How well do first-principles methods describe cubic K2SnBr6 (Fm-3m)?

Lattice constant a
- calculated, r²SCAN: 10.64 Å
- calculated, GGA-PBEsol: 10.52 Å
- calculated, GGA-PBE: 10.85 Å
- lab: 10.5 Å (J1_1 (K2PtCl6 type), diffraction)
- lab: 10.48 Å (K2PtCl6 type)